At the DFT-r2SCAN level, the orthorhombic UFe2CSi (100) surface in Cmcm (7.3 Å thin film) (remark: doubtful: it includes the strain energy of another functional's geometry) shows a surface energy σ of 2.54 J m⁻².
At the DFT-HSE06 level, the tetragonal BaGd2PdO5 (101) surface in P4/mbm (8.7 Å thin film) (remark: doubtful: it includes the strain energy of another functional's geometry) shows a surface energy σ of 1.18 J m⁻².
At the DFT-HSE06 level, the tetragonal NbNi4Al5 (101) surface in P4/mmm (8.4 Å thin film) (remark: doubtful: it includes the strain energy of another functional's geometry) shows a surface energy σ of 2.39 J m⁻².
According to PET-OMat-S (machine-learned potential), the monoclinic FePt2Ni6 (001) surface in C2/m (14.4 Å thin film) has a surface energy σ of 2.49 J m⁻².